V4Ru8Ga3Si in Pmmm, -2% uniaxial strain along [010] by r2SCAN meta-GGA → d_max from Si to its first coordination shell 2.559 Å, mean ε_trans 0.610 %
O₈Si₃Sn in Immm, No. 71, -1.5% uniaxial strain along [100] by r2SCAN meta-GGA → d_max from Si to its first coordination shell 1.979 Å, mean ε_trans 0.489 %
CrSi₆V₂ in C222, No. 21, +1% biaxial strain in the (100) plane by r2SCAN meta-GGA → d_max from Si to its first coordination shell 2.663 Å, relative change in the (100) interplanar spacing -0.356 %
Ge₃Ir₂Ni₂Si in Pm, No. 6, +1.5% biaxial strain in the (010) plane by r2SCAN meta-GGA → d_max from Si to its first coordination shell 2.504 Å, relative change in the (010) interplanar spacing -1.689 %
Y6Si2PTe3 in C2/m, +2% biaxial strain in the (001) plane by r2SCAN meta-GGA → d_max from Si to its first coordination shell 2.923 Å, relative change in the (001) interplanar spacing -1.427 %
CGeSi₆Sn₄ in P1, No. 1, at 4 GPa by r2SCAN meta-GGA → d_max from Si to its first coordination shell 2.611 Å, volume change -4.561 %
HfSi₄Ti in F222, No. 22, -2.4% biaxial strain in the (001) plane by r2SCAN meta-GGA → d_max from Si to its first coordination shell 3.251 Å, relative change in the (001) interplanar spacing 0.610 %
C₂Si₃ in Imma, No. 74, at 4.5 GPa by r2SCAN meta-GGA → d_max from Si to its first coordination shell 1.889 Å, volume change -2.809 %
HfSi4C4Sn in Cm, -3% biaxial strain in the (001) plane by r2SCAN meta-GGA → d_max from Si to its first coordination shell 1.927 Å, relative change in the (001) interplanar spacing 1.741 %
orthorhombic tridymite (O₂Si) in C222₁, No. 20, +1% uniaxial strain along [100] by DFT (PBEsol) → d_max from Si to its first coordination shell 1.621 Å, mean ε_trans 0.181 %
SiSn₃Sr₄ in Pmm2, No. 25 by r2SCAN meta-GGA → d_max from Si to its first coordination shell 2.781 Å
Ca₃OSi in Imma, No. 74, +1% uniaxial strain along [010] by HSE06 hybrid DFT → d_max from Si to its first coordination shell 3.566 Å, mean ε_trans -0.171 %
Ni₂Si in Pnma, No. 62, -1% uniaxial strain along [010] by r2SCAN meta-GGA → d_max from Si to its first coordination shell 2.728 Å, mean ε_trans 0.415 %
Cd₂HgLa₄Si₄Zn in C2, No. 5, at 1.5 GPa by r2SCAN meta-GGA → d_max from Si to its first coordination shell 2.572 Å, volume change -1.919 %
Ag₄Mg₈Pd₂SiSn in C2/m, No. 12, at 3 GPa by r2SCAN meta-GGA → d_max from Si to its first coordination shell 2.875 Å, volume change -3.729 %